crystal	symmetry	system	theory	result
monoclinic TaCu	P21/m, no. 11	fixed TaRh cell	DFT (PBEsol)	B0 146 GPa
monoclinic La2YIn3S6	C2/m, no. 12	(010) biaxial strain, ε = +0.75%	DFT (PBEsol)	reciprocal of the direction-averaged inverse hole effective mass 0.330 m₀; E_strain 0.726 meV per atom; mean in-plane stress σ∥ (positive = tensile) 0.634 GPa